DFT results

| formula | space group | case | theory | remark | result |
|---|---|---|---|---|---|
| TaInS2 | P-6m2 | (11-20) surface, 6.6 Å film | PBEsol | - | density of states within about 0.2 eV of the Fermi level 0.333 states/eV per atom |
| AgCuAl3 | P3m1, #156 | (11-20) surface plane, 8.4 Å thick | SCAN | doubtful | density of states within about 0.2 eV of the Fermi level 0.236 states/eV per atom |
| PbGe | P3m1, #156 | (11-20) surface plane, 3.9 Å thick | AM05 | - | density of states within about 0.2 eV of the Fermi level 0.461 states/eV per atom |
| HfZrN2 | P4/mmm | - | WC | - | density of states within about 0.2 eV of the Fermi level 0.319 states/eV per atom; mean Fermi velocity 9.862 10⁵ m/s |
| NiPt | C2/m, #12 | (100) surface plane, 17.4 Å thick | PBEsol | - | density of states within about 0.2 eV of the Fermi level 1.618 states/eV per atom; spin polarisation near the Fermi level -65.79 %; largest spin moment on one atom 0.832 μB |
| Zr3CN2 | P-3m1, #164 | (10-10) surface plane, 11.3 Å thick | LDA | - | density of states within about 0.2 eV of the Fermi level 0.330 states/eV per atom |
| CuSe | Pmmn | sheet, 4 layers | PBE+D3(BJ) | - | density of states within about 0.2 eV of the Fermi level 0.439 states/eV per atom |
| L10 TiAl | - | (101) surface plane, 9.2 Å thick | LDA | - | density of states within about 0.2 eV of the Fermi level 1.253 states/eV per atom |
| MnP-type PdGe | Pnma, #62 | - | optB88-vdW | - | density of states within about 0.2 eV of the Fermi level 0.266 states/eV per atom |
| hexagonal WN | P-6m2, #187 | (11-20) surface plane, 8.5 Å thick | r²SCAN | - | density of states within about 0.2 eV of the Fermi level 0.461 states/eV per atom |
| AuAlSn2 | P-3m1 | (11-20) surface, 9.0 Å film | PBEsol | - | density of states within about 0.2 eV of the Fermi level 0.369 states/eV per atom |
| ZrTi2 | P-6m2 | (11-20) surface, 7.0 Å film | PBEsol | - | density of states within about 0.2 eV of the Fermi level 1.859 states/eV per atom |
| Sr2CuO3 | Immm, #71 | (010) surface plane, 3.9 Å thick | PBE | - | density of states within about 0.2 eV of the Fermi level 0.650 states/eV per atom |
| PtCuSn2 | P-3m1 | - | PBE | - | density of states within about 0.2 eV of the Fermi level 0.349 states/eV per atom; mean Fermi velocity 9.325 10⁵ m/s |
| ScVC2 | R-3m | (11-20) surface, 7.7 Å film | RPBE | - | density of states within about 0.2 eV of the Fermi level 0.408 states/eV per atom |
| fcc Pd | - | (001) surface plane, 3.9 Å thick | BLYP | - | density of states within about 0.2 eV of the Fermi level 2.046 states/eV per atom |
| InAuNiSn | P3m1, #156 | (11-20) surface plane, 8.3 Å thick | PBE | - | density of states within about 0.2 eV of the Fermi level 0.569 states/eV per atom |
| Mn2BiAs | P-6m2 | (11-20) surface, 3.8 Å film | PBEsol | - | density of states within about 0.2 eV of the Fermi level 0.760 states/eV per atom; spin polarisation near the Fermi level -9.41 %; largest spin moment on one atom 3.029 μB |
| face-centered cubic Li | - | (001) surface plane, 4.3 Å thick | PBE | - | density of states within about 0.2 eV of the Fermi level 0.619 states/eV per atom |
| AgCuAl2 | Imm2, #44 | (100) surface plane, 7.3 Å thick | r²SCAN | doubtful | density of states within about 0.2 eV of the Fermi level 0.220 states/eV per atom |
| hcp Mg | P63/mmc | - | PBEsol | - | density of states within about 0.2 eV of the Fermi level 0.376 states/eV per atom; mean Fermi velocity 9.939 10⁵ m/s |
| Hf3S5Te | Cm | - | LDA | doubtful | density of states within about 0.2 eV of the Fermi level 0.118 states/eV per atom |
| ordered Zr0.5Ti0.5Si | Pmn21, #31 | - | WC | - | density of states within about 0.2 eV of the Fermi level 0.300 states/eV per atom |
| ordered Hf0.4Ti0.6N | Immm, #71 | - | PBE | - | density of states within about 0.2 eV of the Fermi level 0.358 states/eV per atom |